Q: What does DFT (PBEsol) give for Na2 O6 Se1 Si1 (R3, #146) ((11-20) plane strained biaxially by +1.5%)?
A: The lowest zone-center optical phonon frequency (negative if imaginary) is 184.6 cm⁻¹, the mean high-frequency relative permittivity is 3.313 and the static refractive index n(0) averaged over directions is 1.820.

Q: What does r2SCAN meta-GGA give for YHOSe (P21/m) (-4.5% biaxial strain in the (001) plane)?
A: The lowest zone-center optical phonon frequency (negative if imaginary) is 92.82 cm⁻¹.

Task: estimate the DFT-LDA result for Ag2 Br4 Zn1 (I-4, #82).
Answer: lowest zone-center optical phonon frequency (negative if imaginary) 24.95 cm⁻¹

Q: What does PET-OMAD-S (machine-learned potential) give for Ca1 Ge2 Y1 (Amm2, #38)?
A: The lowest zone-center optical phonon frequency (negative if imaginary) is 96.91 cm⁻¹.

Task: estimate the MACE-MPA-0 (machine-learned potential) result for MgPb2Sn2S5 (Imm2).
Answer: lowest zone-center optical phonon frequency (negative if imaginary) -116.1 cm⁻¹

Task: estimate the r2SCAN meta-GGA result for Sr2AgP (R-3m).
Answer: lowest zone-center optical phonon frequency (negative if imaginary) 62.96 cm⁻¹, mean κ<sub>lat</sub> (T = 300 K) 0.877 W/m·K, lattice thermal conductivity κ<sub>⊥</sub> (normal to c) at 300 K 0.953 W/m·K, κ<sub>ph</sub> ∥ c at 300 K 0.726 W/m·K and isotopically pure lattice thermal conductivity κ<sub>pure</sub> at 300 K, averaged over x, y and z 0.879 W/m·K

Task: estimate the r2SCAN meta-GGA result for Al2 Bi1 P1 Te4 (P2/m, #10).
Answer: lowest zone-center optical phonon frequency (negative if imaginary) -172.0 cm⁻¹

Task: estimate the r2SCAN meta-GGA result for Na1 O2 Sc1 (P6<sub>3</sub>/mmc, #194).
Answer: lowest zone-center optical phonon frequency (negative if imaginary) 71.20 cm⁻¹, mean high-frequency relative permittivity 3.547, static refractive index n(0) averaged over directions 1.883 and signed birefringence (n<sub>ε</sub> − n<sub>ω</sub>) -0.262

Task: estimate the HSE06 hybrid DFT result for Cd3 Co1 Ni2 (P4/mmm, #123) (in the CoNi<sub>2</sub>Ga<sub>3</sub> lattice).
Answer: lowest zone-center optical phonon frequency (negative if imaginary) 135.3 cm⁻¹

Task: estimate the r2SCAN meta-GGA result for As6 Ga7 P1 (I-4m2, #119) (in the Ga<sub>7</sub>PSb<sub>6</sub> lattice).
Answer: lowest zone-center optical phonon frequency (negative if imaginary) 43.08 cm⁻¹

Q: What does DFT (PBEsol) give for KH<sub>3</sub>N<sub>3</sub>C<sub>3</sub>O<sub>3</sub>Cl (R3m, #160) (remark: doubtful: it relaxed to a cell whose proportions differ from the given one's by over 8%)?
A: The lowest zone-center optical phonon frequency (negative if imaginary) is 36.61 cm⁻¹, the mean high-frequency relative permittivity is 2.180, the static refractive index n(0) averaged over directions is 1.476 and the signed birefringence (n<sub>ε</sub> − n<sub>ω</sub>) is -0.222.

Q: What does r2SCAN meta-GGA give for Al3 As4 Ga2 P1 (Imm2, #44) (at 2 GPa)?
A: The lowest zone-center optical phonon frequency (negative if imaginary) is 70.67 cm⁻¹.

Q: What does rev-vdW-DF2 give for S1 Se1 Si1 (Cmmm, #65)?
A: The lowest zone-center optical phonon frequency (negative if imaginary) is 41.87 cm⁻¹, the mean κ<sub>lat</sub> (T = 300 K) is 7.781 W/m·K and the isotopically pure lattice thermal conductivity κ<sub>pure</sub> at 300 K, averaged over x, y and z is 8.118 W/m·K.

Q: What does MACE-MPA-0 (machine-learned potential) give for ZnHfO3 (R3c) (remark: doubtful)?
A: The lowest zone-center optical phonon frequency (negative if imaginary) is 42.55 cm⁻¹.

Q: What does r2SCAN meta-GGA give for Ba1 Br1 Se1 (Immm, #71)?
A: The lowest zone-center optical phonon frequency (negative if imaginary) is 46.19 cm⁻¹, the mean high-frequency relative permittivity is 3.599 and the static refractive index n(0) averaged over directions is 1.897.

Q: What does GFN1-xTB (tight binding) give for C5 Si4 Zr1 (I-4, #82) (in the TiSi<sub>4</sub>C<sub>5</sub> lattice)?
A: The lowest zone-center optical phonon frequency (negative if imaginary) is 167.1 cm⁻¹.

Task: estimate the DFT (PBEsol) result for ZnHfBi (P4/nmm).
Answer: lowest zone-center optical phonon frequency (negative if imaginary) 66.44 cm⁻¹

Q: What does r2SCAN meta-GGA give for Ba2Y2O5 (C2/m)?
A: The lowest zone-center optical phonon frequency (negative if imaginary) is 86.51 cm⁻¹.

Q: What does HSE06 hybrid DFT give for Ag1 Hf2 Pd3 (P4mm, #99) (+0.5% [001] uniaxial strain)?
A: The lowest zone-center optical phonon frequency (negative if imaginary) is 76.79 cm⁻¹.

Task: estimate the HSE06 hybrid DFT result for Ge1 I1 Na1 O6 (P312, #149) ((0001) plane strained biaxially by -3%).
Answer: lowest zone-center optical phonon frequency (negative if imaginary) 152.2 cm⁻¹

Task: estimate the DFT (PBEsol) result for Ag2ZnGeS4 (I-42m).
Answer: lowest zone-center optical phonon frequency (negative if imaginary) 48.77 cm⁻¹

Task: estimate the rVV10 result for S3 Se1 Sn1 V1 (P3m1, #156).
Answer: lowest zone-center optical phonon frequency (negative if imaginary) 15.99 cm⁻¹

Q: What does PET-MAD-S 1.6 (machine-learned potential) give for C1 In2 (P6<sub>3</sub>/mmc, #194)?
A: The lowest zone-center optical phonon frequency (negative if imaginary) is 35.76 cm⁻¹.

Q: What does PET-OMat-S (machine-learned potential) give for Al1 Ga2 Pd2 (P-3m1, #164)?
A: The lowest zone-center optical phonon frequency (negative if imaginary) is 99.71 cm⁻¹.